Crystal	Case	Method	Remark	Length of the reacting Ni–O bond in the first reactant [Å]	Mayer bond order of the reacting Ni-O bond in the first reactant	net charge on the Ni atom in reactant 1 by Hirshfeld partitioning [e]
the gas-phase ligand exchange Ni(acac)2 + Al(CH3)3 → Ni(acac)(CH3) + Al(acac)(CH3)2	acac: acetylacetonate	ωB97X-D3(BJ)	a ground state's spin is unsure	1.93	1.03	0.42